* Ag3Ga2Al6 in R-3m: DFT-r2SCAN imaginary part of the interband dielectric function at 3 eV 7.6, imaginary part of the interband dielectric function at 5 eV 2.5
* monoclinic Na3PrI6 in C2, No. 5: DFT-HSE06 (remark: 4f levels left out) calculated band-gap energy 4.05 eV
* monoclinic lithium potassium tungstate (KLiWO4) in Cc, No. 9: r²SCAN+SOC SOC-induced valence-band spin splitting 0.00 meV, conduction-band spin splitting 0.00 meV
* LaNi3Pt2 in P6/mmm: DFT-r2SCAN saturation magnetic polarisation Js 0.23 T, degree of spin polarisation at the Fermi energy -56 %
* triclinic C9H10ClN3O5Ru in P-1, No. 2: r²SCAN+rVV10 mean Bader atomic volume of ruthenium 13.1 Å3, mean Bader atomic volume of carbon 8.9 Å3, mean Bader atomic volume of oxygen 17.0 Å3, mean Bader atomic volume of nitrogen 12.1 Å3, mean Bader atomic volume of hydrogen 5.6 Å3, mean Bader atomic volume of chlorine 31.6 Å3
* GdNiBi in F-43m: DFT-r2SCAN Néel transition temperature 17 K, TMF 23 K, ΘCW -20 K, width of the magnon spectrum 2.1 meV, highest magnon speed 1.0 km s⁻¹, lowest magnon propagation speed 0.71 km s⁻¹
* hexagonal Li2GeMo3O8 in P63mc, No. 186: r²SCAN+U density ρ 5.87 g cm⁻³
* tetragonal silver(II) fluoride (AgF2) in I4/mcm, No. 140: r²SCAN shifted to the HSE06 gap ordinary index no at 589 nm (E ⊥ c) 2.35, nc(589 nm) 2.51
* FeCrO2F2 in Pmm2: r²SCAN+U+rVV10 elastic shear modulus 54.5 GPa, elastic modulus 133 GPa, Poisson's ratio 0.22, density ρ 4.53 g cm⁻³, bulk modulus 57.2 GPa, Ranganathan–Ostoja-Starzewski anisotropy index 3.7
* tetragonal cobalt tantalate (CoTa2O6) in P42/mnm, No. 136: r²SCAN+U ab-plane effective electron mass 5.1 m_0, conduction-band effective mass along c 1.1 m_0
* DyPtAs in P63/mmc: DFT-r2SCAN CIELAB lightness L* 72, a* 1, CIE 1976 b* coordinate 3, CIELAB chroma 3
* CrZrSe3 in R-3: DFT-HSE06 calculated Eg (one spin channel) 1.89 eV